Calculated properties

CoCu (P-6m2); GGA-PBE; density of states within about 0.2 eV of the Fermi level: 0.998 states/eV per atom; mean Fermi velocity: 3.199 10⁵ m/s; spin polarisation near the Fermi level: -66.74 %; largest spin moment on one atom: 1.630 μB
VAlBi (P3112), (0001) surface, 7.2 Å film; vdW-DF-cx; density of states within about 0.2 eV of the Fermi level: 0.839 states/eV per atom; spin polarisation near the Fermi level: 61.73 %; largest spin moment on one atom: 2.557 μB